Computed values

Mg3HgS4 (P-43m) by r2SCAN → averaged Mg self-IFC 111 N/m, averaged Hg self-IFC 73 N/m, averaged S self-IFC 124 N/m
SrNiGe2 (Cmcm) by r2SCAN → averaged Sr self-IFC 88 N/m, averaged Ni self-IFC 108 N/m, averaged Ge self-IFC 102 N/m
Ta4Rh5Sb5 (I-4) by r2SCAN → averaged Ta self-IFC 233 N/m, averaged Rh self-IFC 234 N/m, averaged Sb self-IFC 188 N/m
hexagonal SrSnSi3O9 (P-6c2, No. 188) by r2SCAN → averaged Sr self-IFC 71 N/m, averaged Sn self-IFC 465 N/m, averaged Si self-IFC 763 N/m, averaged O self-IFC 341 N/m
Cu2AuF8 (P-1) by r2SCAN+rVV10 → averaged Cu self-IFC 296 N/m, averaged Au self-IFC 502 N/m, averaged F self-IFC 129 N/m
phosgenite-type lead carbonate bromide by r2SCAN → averaged Pb self-IFC 67 N/m, averaged C self-IFC 843 N/m, averaged O self-IFC 364 N/m, averaged Br self-IFC 36 N/m
cotunnite-type manganous fluoride by r2SCAN+U → averaged Mn self-IFC 130 N/m, averaged F self-IFC 98 N/m
RhTaO4 (I41md) by r2SCAN → averaged Rh self-IFC 474 N/m, averaged Ta self-IFC 417 N/m, averaged O self-IFC 254 N/m
zinc-blende ZnS by r2SCAN → averaged Zn self-IFC 112 N/m, averaged S self-IFC 158 N/m
Ba4CuSb3O12 (Im-3m) by r2SCAN → averaged Ba self-IFC 104 N/m, averaged Cu self-IFC 53 N/m, averaged Sb self-IFC 494 N/m, averaged O self-IFC 146 N/m
orthorhombic gallium orthoniobate (GaNbO4) (Pnc2, No. 30) by r2SCAN → averaged Ga self-IFC 236 N/m, averaged Nb self-IFC 518 N/m, averaged O self-IFC 234 N/m
LaP5O14 (P21/c) by r2SCAN → averaged La self-IFC 193 N/m, averaged P self-IFC 1036 N/m, averaged O self-IFC 402 N/m
Sr2Zn2O2TeSe (P3m1) by r2SCAN → averaged Sr self-IFC 99 N/m, averaged Zn self-IFC 126 N/m, averaged O self-IFC 142 N/m, averaged Te self-IFC 109 N/m, averaged Se self-IFC 93 N/m
La5CuBi3 (P63/mcm) by r2SCAN+rVV10 → averaged La self-IFC 69 N/m, averaged Cu self-IFC 37 N/m, averaged Bi self-IFC 75 N/m
rhombohedral Ba3NiO4 (R-3, No. 148) by r2SCAN+U → averaged Ba self-IFC 93 N/m, averaged Ni self-IFC 231 N/m, averaged O self-IFC 106 N/m
tetragonal Zn2SnGeN4 (I-4, No. 82) by r2SCAN → averaged Zn self-IFC 153 N/m, averaged Sn self-IFC 377 N/m, averaged Ge self-IFC 421 N/m, averaged N self-IFC 279 N/m
rhombohedral Sn3W(PO4)6 (R3, No. 146) by r2SCAN → averaged Sn self-IFC 474 N/m, averaged W self-IFC 789 N/m, averaged P self-IFC 1019 N/m, averaged O self-IFC 376 N/m
orthorhombic FeCo6Al5 (Cmmm, No. 65) by r2SCAN → averaged Fe self-IFC 194 N/m, averaged Co self-IFC 187 N/m, averaged Al self-IFC 179 N/m
orthorhombic zinc selenite (ZnSeO3) (Pnma, No. 62) by r2SCAN → averaged Zn self-IFC 105 N/m, averaged Se self-IFC 520 N/m, averaged O self-IFC 211 N/m
durangite (NaAl(AsO4)F) by r2SCAN → averaged Na self-IFC 62 N/m, averaged Al self-IFC 319 N/m, averaged As self-IFC 830 N/m, averaged O self-IFC 298 N/m, averaged F self-IFC 170 N/m
KScTeSe (R3m) by r2SCAN+rVV10 → averaged K self-IFC 37 N/m, averaged Sc self-IFC 98 N/m, averaged Te self-IFC 91 N/m, averaged Se self-IFC 84 N/m
triclinic AgPtF6 (P-1, No. 2) by r2SCAN → averaged Ag self-IFC 152 N/m, averaged Pt self-IFC 839 N/m, averaged F self-IFC 148 N/m
C2H13B11KNO (C2/m) by r2SCAN+rVV10 → averaged K self-IFC 27 N/m, averaged B self-IFC 453 N/m, averaged C self-IFC 736 N/m, averaged O self-IFC 443 N/m, averaged N self-IFC 795 N/m, averaged H self-IFC 168 N/m
La3Si6N11 (P4bm) by r2SCAN → averaged La self-IFC 191 N/m, averaged Si self-IFC 557 N/m, averaged N self-IFC 356 N/m
rhombohedral Mg2FePtO6 (R3, No. 146) by r2SCAN+U → averaged Mg self-IFC 149 N/m, averaged Fe self-IFC 225 N/m, averaged Pt self-IFC 707 N/m, averaged O self-IFC 203 N/m
trigonal Ba3Ta2MoO9 (P-3m1, No. 164) by r2SCAN+U → averaged Ba self-IFC 99 N/m, averaged Ta self-IFC 426 N/m, averaged Mo self-IFC 351 N/m, averaged O self-IFC 174 N/m
monoclinic SbO2F (Cc, No. 9) by r2SCAN → averaged Sb self-IFC 602 N/m, averaged O self-IFC 278 N/m, averaged F self-IFC 102 N/m
hexagonal La2O2S (P-3m1) by r2SCAN → averaged La self-IFC 183 N/m, averaged O self-IFC 119 N/m, averaged S self-IFC 90 N/m
1T-hafnium(IV) sulfide (P-3m1, No. 164) by r2SCAN+rVV10 → averaged Hf self-IFC 190 N/m, averaged S self-IFC 140 N/m
tetragonal Li2EuGeS4 (I-42m, No. 121) by r2SCAN → averaged Li self-IFC 44 N/m, averaged Eu self-IFC 62 N/m, averaged Ge self-IFC 274 N/m, averaged S self-IFC 123 N/m
orthorhombic YAgHfS4 (Imma, No. 74) by r2SCAN → averaged Ag self-IFC 44 N/m, averaged Y self-IFC 143 N/m, averaged Hf self-IFC 166 N/m, averaged S self-IFC 124 N/m
orthorhombic DySBr (Pmmn, No. 59) by r2SCAN+rVV10 → averaged Dy self-IFC 143 N/m, averaged S self-IFC 119 N/m, averaged Br self-IFC 64 N/m